We ran PET-OMat-S (machine-learned potential) on the tantalum molybdenum tungsten oxide Ta₄MoWO₁₂ [C2/m, #12] and found that its Γ-point frequency of the computational cell's topmost phonon branch is 651.3 cm-1.

When the magnesium cadmium tin oxide MgCd₃Sn₂O₈ [Pm, #6] is calculated with r2SCAN+D3(BJ)-ATM, the Γ-point frequency of the computational cell's topmost phonon branch is 632.6 cm-1 and the enthalpy of mixing ΔH_mix from the Pbam end members Cd₂SnO₄ and Mg₂SnO₄ is 17.94 meV per atom.